ZrGe (zirconium monogermanide) in Fm-3m
functional: DFT (PBEsol)
bulk modulus B_0: 120 GPa

copper metaborate CuB2O4
functional: r2SCAN meta-GGA
bulk modulus B_0: 190 GPa

Hf5N4 in I4/m
functional: r2SCAN meta-GGA
bulk modulus B_0: 241 GPa

LiGa2AsS2 in I-4m2
functional: r²SCAN+rVV10
bulk modulus B_0: 56 GPa

VGaGe in Fdd2
functional: r2SCAN meta-GGA
bulk modulus B_0: 106 GPa

KCuBeTiSe3S in Ama2
functional: r2SCAN meta-GGA
bulk modulus B_0: 25 GPa

LiMg14Ni4TcO20 in P2/m
functional: r²SCAN+U
bulk modulus B_0: 173 GPa

Lu2Hf3 in P2/m
functional: r2SCAN meta-GGA
bulk modulus B_0: 76 GPa